vacancy-ordered double perovskite Cs2HfBr6 (Fm-3m): calculated and measured properties

Formation energy: calculated: PET-OMAD-S (machine-learned potential) -1.821 eV/atom; HSEsol -1.857 eV/atom; TM -1.934 eV/atom; LDA -2.186 eV/atom; GGA-PBEsol -1.836 eV/atom; GGA-PBE -1.698 eV/atom; r²SCAN -2.049 eV/atom; HSE -1.905 eV/atom; r2SCAN+rVV10+SOC -2.133 eV/atom; PET-MAD-S 1.6 (machine-learned potential) -2.053 eV/atom; r2SCAN+rVV10 -1.926 eV/atom | expt.: -1793 kJ/mol, or -2.065 eV/atom (formation enthalpy, 298 K)
Lattice constant a: calculated: GGA-PBEsol 10.79 Å; HSE 11.14 Å; r²SCAN 10.97 Å | expt.: 10.91 Å (K2PtCl6 type)